Calculated properties

At the r2SCAN level, Cu4Y2Sr3Si3 (space group P-3m1, No. 164) shows a density of 4.33 g/cm³ and a cohesive energy of 4.04 eV/atom.